Computed values

crystal & symmetry & system & theory & result \\
\hline
C54 titanium digermanide & - & -1.5% uniaxial strain along [001] & DFT (PBEsol) & average DOS within approximately ±0.2 eV of the Fermi level 0.342 states/eV per atom; energy difference ΔE with respect to the unstrained lattice 3.089 meV/atom; uniaxial stress (+ tensile, − compressive) -4.619 GPa \\
CaIrGaSi & R3m & - & r²SCAN+rVV10 & average DOS within approximately ±0.2 eV of the Fermi level 0.470 states/eV per atom; average vF 6.426 10⁵ m/s \\
Zr3Pt2RhZn3 & P-62m & - & HISS & average DOS within approximately ±0.2 eV of the Fermi level 0.467 states/eV per atom \\
WFe3Si2 & P4/mmm & +1.5% uniaxial strain along [100], other dimensions held & DFT (PBEsol) & average DOS within approximately ±0.2 eV of the Fermi level 0.530 states/eV per atom; energy difference ΔE with respect to the unstrained lattice 3.905 meV/atom; uniaxial stress (+ tensile, − compressive) 7.435 GPa \\
Pt₅Ge & C2/m, no. 12 & - & r2SCAN meta-GGA & average DOS within approximately ±0.2 eV of the Fermi level 0.789 states/eV per atom \\
ScTi₄Cu & P4/mmm, no. 123 & - & DFT (PBEsol) & average DOS within approximately ±0.2 eV of the Fermi level 1.001 states/eV per atom; modulus of rigidity (Hill average) 44.66 GPa; isotropic Young's modulus in the Voigt–Reuss–Hill (VRH) scheme 116.7 GPa; elastic constant C11 174.3 GPa; elastic constant C12 42.87 GPa; elastic constant C13 82.87 GPa \\
TiWCN & I4₁md, no. 109 & - & vdW-DF2 & average DOS within approximately ±0.2 eV of the Fermi level 0.585 states/eV per atom \\
Mo₃Ru₂Cu₃ & P-4m2, no. 115 & - & r2SCAN meta-GGA & average DOS within approximately ±0.2 eV of the Fermi level 0.755 states/eV per atom \\
TiIr2Cu & P4/mmm & - & SCAN+rVV10 & average DOS within approximately ±0.2 eV of the Fermi level 0.787 states/eV per atom; average vF 3.078 10⁵ m/s \\
LuCuGa & P63/mmc & - & HSE06 hybrid DFT & average DOS within approximately ±0.2 eV of the Fermi level 0.361 states/eV per atom; modulus of rigidity (Hill average) 56.99 GPa; isotropic Young's modulus in the Voigt–Reuss–Hill (VRH) scheme 140.0 GPa; elastic constant C11 188.2 GPa; elastic constant C12 51.83 GPa; elastic constant C13 51.62 GPa \\
NbPt₃ & Pm-3m, no. 221 & - & LDA+SOC & average DOS within approximately ±0.2 eV of the Fermi level 1.377 states/eV per atom \\
Mn₅Fe & P-62m, no. 189 & - & DFT-LDA & average DOS within approximately ±0.2 eV of the Fermi level 1.241 states/eV per atom \\